Computed values

Fe$_{2}$As (diiron arsenide) (P4/nmm, #129), (100) facet, Fe$_{2}$As termination above Fe$_{2}$As / r2SCAN / tensile surface stress τ averaged over in-plane directions -1.2 N/m
Chevrel-phase Mo$_{6}$YbS$_{8}$, (10-11) facet, half a plane of Yb termination above S / r2SCAN / tensile surface stress τ averaged over in-plane directions -1.6 N/m
monoclinic disilver carbonate, (11-1) facet, AgO termination above C / r2SCAN / tensile surface stress τ averaged over in-plane directions 0.2 N/m
InBa$_{3}$O (Pm-3m, #221), (110) facet, half a plane of Ba termination above BaInO / r2SCAN+rVV10 / tensile surface stress τ averaged over in-plane directions 0.7 N/m
Co$_{2}$YAsN (Cmcm, #63), (112) facet, CoAs termination above YCo / r2SCAN / tensile surface stress τ averaged over in-plane directions 0.9 N/m
LiGaBr$_{4}$ (lithium tetrabromogallate) (P2$_{1}$/c, #14), (010) facet, 2 Br (out of GaBr$_{3}$) termination above GaBr (out of GaBr$_{3}$), Br, Li, Li, Br and GaBr$_{3}$ / r2SCAN+rVV10 / tensile surface stress τ averaged over in-plane directions 0.0 N/m
C14 Mg$_{2}$Sr, (0001) facet, half a plane of Mg termination above Sr / r2SCAN / tensile surface stress τ averaged over in-plane directions 0.6 N/m
SeS (Fddd), (001) surface, ending in Se over 2 S / r2SCAN+rVV10 / tensile surface stress τ averaged over in-plane directions -0.1 N/m
Fe2Al3 (I4/mmm), (001) surface, ending in Al over Fe / r2SCAN / tensile surface stress τ averaged over in-plane directions 1.8 N/m
ZrTiAs (I4/mmm), (103) surface, ending in half a plane of Ti over As / r2SCAN / tensile surface stress τ averaged over in-plane directions 2.3 N/m
PtZrSi (Pnma, #62), (100) facet, Zr termination above Pt / r2SCAN / tensile surface stress τ averaged over in-plane directions -0.2 N/m
IrTi$_{2}$ (I4/mmm, #139), (101) facet, Ti termination above Ir / r2SCAN / tensile surface stress τ averaged over in-plane directions 3.4 N/m
Au$_{3}$CuSc$_{2}$ (P4mm, #99), (100) facet, half a plane of ScCuAu termination above ScAu$_{2}$ / r2SCAN / tensile surface stress τ averaged over in-plane directions 0.9 N/m
ZnDyPO (R-3m, #166), (10-14) facet, ZnO termination above P / r2SCAN (remark: 4f levels left out) / tensile surface stress τ averaged over in-plane directions 0.8 N/m
ReNd$_{3}$O$_{7}$ (Cmcm, #63), (101) facet, half a plane of O termination above O and O / r2SCAN (remark: 4f levels left out) / tensile surface stress τ averaged over in-plane directions 0.8 N/m
V$_{2}$P (divanadium phosphide) (Pnma, #62), (100) facet, half a plane of P termination above V / r2SCAN / tensile surface stress τ averaged over in-plane directions 3.5 N/m